First-principles data

B2GP-PLYP-D3(BJ)//ωB97X-D3(BJ) gives gaseous Cr(C6H6)⁻ (sextet, in loosely held pieces, anion of: (benzene)chromium) an electronic energy of the octet relative to the sextet of 0.88 eV.